Calculated properties

1. Cu13CrSi3S16 in P-43n: HSE computed band-gap energy 0.00 eV
2. BaHo2NiO5 in Immm: r²SCAN average on-site plus induced spin moment μs per Ni 1.9 Bohr magnetons
3. Ni2Pd9Cu in P4/mmm: r²SCAN volume 14.1 A^3/atom
4. Sr2AgZn4Sn3 in P-4m2: r²SCAN average interband ε₂ between 800 and 2500 nm 19
5. K2MgZn2Se4 in C2/m: r2SCAN+rVV10 magnitude of e²qQ/h at the Mg site 11.3 MHz, max. NQR freq. (Mg) 3.37 MHz, principal EFG component Vzz at the Zn site -3.47 ×10²¹ V/m², EFG asymmetry parameter η at the Zn site 0.49, magnitude of e²qQ/h at the Zn site 10.2 MHz, max. NQR freq. (Zn) 2.94 MHz
6. MnTi3Sb2(PO4)6 in P1: r2SCAN+U shifted to the HSE06 gap 589 nm index of refraction with vibration direction nearly normal to (001) 1.72, index of refraction at 589 nm along a principal axis tilted 22° from a 1.83, refractive index at 589 nm in a direction 9° from the b axis 1.84
7. Ca2ScHfO6 in P21/c: r²SCAN density of states at the Fermi level 0.73 per eV per atom
8. C2H6NaO3PSe in P21/c: r2SCAN+rVV10 C46 -0.7 GPa
9. HfOsGe in P-62m: r²SCAN volume-specific absorption cross-section σ_abs/V of a small sphere in H₂O (400–700 nm) 9.8 μm²/μm³, volume-specific absorption cross-section σ_abs/V of a small sphere in H₂O (700–1350 nm) 6.0 μm²/μm³
10. Ca2Tc3O8 in C2/m: r²SCAN valence-band hole effective mass at an angle of 3° to c 7.3 mₑ, mh* (∥ b) 20 mₑ, hole eff. mass (3° from bc-plane normal) 23 mₑ
11. La2Ag2Ga3 in C2/m: r²SCAN Ga 4s orbital occupancy per atom 1.1, occupied Ga 4s band center relative to the Fermi level -6.42 eV, Ga 4p orbital occupancy per atom 2.3, occupied Ga 4p band center relative to the Fermi level -2.52 eV
12. ScNi2Al5 in Immm: r²SCAN Sc 3d orbital occupancy per atom 1.7, occupied Sc 3d band center relative to the Fermi level -1.87 eV, Ni 3d orbital occupancy per atom 8.9, occupied Ni 3d band center relative to the Fermi level -2.45 eV, Al 3p orbital occupancy per atom 2.3, occupied Al 3p band center relative to the Fermi level -3.86 eV
13. ScMg2Ni in Cmcm: r²SCAN real relative permittivity (n² − k²) at 633 nm -4.9, imaginary part of the relative permittivity at 633 nm 18
14. K2Fe2O(C2O4)2Cl2·4H2O in Fdd2: r2SCAN+U+rVV10 principal EFG component Vzz at the K site 1.56 ×10²¹ V/m², EFG asymmetry parameter η at the K site 0.95, magnitude of e²qQ/h at the K site 2.28 MHz, max. NQR freq. (K) 1.30 MHz, principal EFG component Vzz at the Fe site -8.15 ×10²¹ V/m², EFG asymmetry parameter η at the Fe site 0.30
15. YMnNiC2 in I-4m2: r²SCAN formation energy from the elements -0.12 eV per atom
16. Y4NiTe2Se in P2/m: r2SCAN+rVV10 plasma frequency 2.32 eV, rms Fermi velocity ⟨v_F²⟩^(1/2) 3.31 ×10⁵ m/s, bulk resistivity × electron mean free path 32.0 ×10⁻¹⁶ Ω m², plasma frequency along the direction where it is lowest 1.95 eV, maximum plasma energy ħω_p 2.55 eV, ρλ product along the best axis 27.5 ×10⁻¹⁶ Ω m²
17. HfTiTaNb in P4mm: r²SCAN ρλ product along the least favorable axis 13.8 ×10⁻¹⁶ Ω m²
18. Cd4Be3Si3O12Se in P-43n: r²SCAN shortest Be–O bond length 1.63 angstrom, shortest Si–O bond length 1.63 angstrom, shortest Cd–O bond length 2.21 angstrom, shortest Cd–Se bond length 2.61 angstrom
19. Nb14S5 in Pnma: r²SCAN plasma frequency 1.27 eV, rms Fermi velocity ⟨v_F²⟩^(1/2) 1.43 ×10⁵ m/s, bulk resistivity × electron mean free path 47.4 ×10⁻¹⁶ Ω m², plasma frequency along the direction where it is lowest 1.25 eV, maximum plasma energy ħω_p 1.33 eV, ρλ product along the best axis 42.8 ×10⁻¹⁶ Ω m²
20. C12H20N2OSi in P21: r2SCAN+rVV10 shifted to the HSE06 gap optical absorption edge at 1 μm⁻¹ (direct transitions only) 4.76 eV, computed absorption onset energy minus bandgap 0.08 eV, optical absorption edge at 10 μm⁻¹ (direct transitions only) 6.48 eV, direct-transition absorption coefficient α(589 nm) 0.00 per μm, ideal solar cell efficiency η (thickness L = 0.5 μm, direct absorption) 0.0 %
21. InSnBi2 in P4/mmm: r2SCAN+rVV10 ε″ (interband, 3 eV) 10, ε″ (interband, 5 eV) 2.7
22. YCo4Al8 in I4/mmm: r²SCAN average volume of yttrium atoms by Bader partitioning 14.6 Å³, average volume of cobalt atoms by Bader partitioning 21.0 Å³, average volume of aluminum atoms by Bader partitioning 10.6 Å³
23. PdAs3 in Im-3: r²SCAN lightness in the CIE L*a*b* color space 78, CIELAB a* -2, b* value 3, CIE 1976 a,b chroma 3
24. Al2Se3 in Imm2: r2SCAN+rVV10 E above hull 9 meV atom⁻¹, cohesive energy of the solid 4.11 eV per atom, calculated density 3.90 g cm⁻³; vs measured: Al2Se3 (defect wurtzite, P63mc): density = 3.91 g/cm³; Al2Se3 (phase not stated): cohesive energy = 3.93 eV per atom (heats of formation)
25. TiNbO4 in Cmmm: r2SCAN+U ε″ (interband, 0.5 eV) 6.2, ε″ (interband, 0.75 eV) 4.9, ε″ (interband, 1 eV) 3.3, ε″ (interband, 1.25 eV) 3.1, ε″ (interband, 1.5 eV) 2.9, ε″ (interband, 2 eV) 1.1
26. SrAg3As2 in C2/m: r²SCAN ρλ product along the least favorable axis 91.6 ×10⁻¹⁶ Ω m²
27. SrPdAuIn2 in P4/nmm: r²SCAN calculated density 8.50 g cm⁻³
28. BaSrMgF6 in P-31c: r²SCAN ⟨q_Bader⟩(Ba) 1.75 e, ⟨q_Bader⟩(Sr) 1.71 e, ⟨q_Bader⟩(Mg) 1.79 e, ⟨q_Bader⟩(F) -0.87 e
29. KLi6TaO6 in R-3m: r²SCAN band gap Eg neglecting spin-orbit coupling (r2SCAN) 5.03 eV
30. Y2Rh5As2 in P4/mmm: r²SCAN average volume of yttrium atoms by Bader partitioning 14.0 Å³, average volume of rhodium atoms by Bader partitioning 18.5 Å³, average volume of arsenic atoms by Bader partitioning 16.6 Å³
31. nalipoite (NaLi2PO4): r2SCAN shifted to the HSE06 gap long-wavelength limit of the optical refractive index n∞ 1.54, high-frequency relative permittivity 2.38, refractive index at 589 nm 1.55, birefringence in the long-wavelength limit 0.004, birefringence value (Δn) at λ = 589 nm 0.004, Abbe coefficient 82; vs measured: refractive index = 1.54 (nalipoite, single crystal, at 589 nm, middle principal value)
32. Mo15Se19 in P63/m: r²SCAN average volume of molybdenum atoms by Bader partitioning 14.1 Å³, average volume of selenium atoms by Bader partitioning 28.8 Å³